Calculated properties

Q: What does harmonic transition-state theory on optB88-vdW//rev-vdW-DF2 give for scission of surface-bound SiF(CH$_{3}$)$_{3}$ into surface-bound SiF(CH$_{3}$)$_{2}$ and CH$_{3}$ on Ru(0001) (remark: the same calculation in rev-vdW-DF2 missed its lab check on barriers)?
A: The log10 of the rate constant of the forward reaction in s⁻¹ at 200 °C is -0.1, the log10 of the rate constant of the forward reaction in s⁻¹ at 300 °C is 1.7, the log10 of the rate constant of the forward reaction in s⁻¹ at 400 °C is 3.0, the 300 °C reverse rate constant per site at unit coverages, log10(k/s⁻¹) is -2.7 and the log10 of the reactive sticking probability at 300 °C is -9.2.

Task: estimate the harmonic transition-state theory on rev-vdW-DF2 result for CHCHCHCHCH* + O* → CHCHCCHCH* + OH* on Mo(110) (remark: this method missed its lab check on barriers).
Answer: log10 k$_{fwd}$ (s⁻¹ per site, unit coverages) at 200 °C -0.4, log10 k$_{fwd}$ (s⁻¹ per site, unit coverages) at 300 °C 2.0, log10 k$_{fwd}$ (s⁻¹ per site, unit coverages) at 400 °C 3.6 and 300 °C reverse rate constant per site at unit coverages, log10(k/s⁻¹) 7.1